formula & case & method & remark & direct MPE hole capture cross section at 300 K (initial charge +1) [cm²] \\
\hline
monoclinic HfO$_{2}$ & Mn on the Hf site ($\mathrm{Mn_{Hf}}$), net spin 5 μB at charge +2 and 4 μB at charge +1 & HISS + one-dimensional multiphonon theory with HSE06 coupling & the spin is unsure; the host also self-traps holes; such values missed their lab check badly, and real capture can be far faster & 1.9e-17 \\